Calculated properties

compound  symmetry  case  method  remark  HSE06 migration barrier of interstitial Cu along the lowest-energy path [eV]
Ca₄HfN₄  P1̄  -  a search for hops corrected in HSE06 (with a learned potential, which alone relaxed some or all structures)  -  1.977
Mg₂AsN₃  Cmc2₁  -  HSE06 (on a learned potential's structures, which DFT didn't relax again where its forces were small, with any size correction from that potential's own relaxations, and in HSE06's lattice)  -  0.265
Ca₂CoMoO₆  P2₁/c  ion: Cu, by: interstitial, directions: 1  a search for hops corrected in HSE06 (with a learned potential, which alone relaxed some or all structures)  -  0.467
Ac₆NpO₁₂  R3̄  -  a search for hops corrected in HSE06 (with a learned potential, which alone relaxed some or all structures)  -  1.334
V₂SiO₅  P1̄  ion: Cu, by: interstitial, directions: 1  a search for hops corrected in HSE06 (with a learned potential, which alone relaxed some or all structures)  -  1.171
NiV₁₁O₁₈  P1  -  HSE06 (on a learned potential's structures, which DFT didn't relax again where its forces were small, with any size correction from that potential's own relaxations, and in HSE06's lattice)  here with no correction for the supercell's size  2.171
Sr₂Ti₃O₈  C2/m  ion: Cu, by: interstitial, directions: 1  a search for hops corrected in HSE06 (with a learned potential, which alone relaxed some or all structures)  here with no correction for the supercell's size  0.893
lakargiite (CaZrO₃)  -  ion: Cu, by: interstitial, directions: 1  a search for hops corrected in HSE06 (with a learned potential, which alone relaxed some or all structures)  -  0.45